Simulation summary

| Formula | Symmetry | Functional | Result |
|---|---|---|---|
| ScHfNi | Pnma | DFT-r2SCAN | elastic constant (C11) 139 GPa; elastic constant (C12) 74.6 GPa; elastic constant (C13) 92.4 GPa; elastic constant (C22) 175 GPa; elastic constant (C23) 80.5 GPa; elastic constant (C33) 174 GPa |
| CeNa<sub>2</sub>SbSe<sub>4</sub> | P2/m, No. 10 | r2SCAN+rVV10 | energy above hull 17 meV/atom; cohesive energy 3.86 eV/atom; density 4.90 g/cm³ |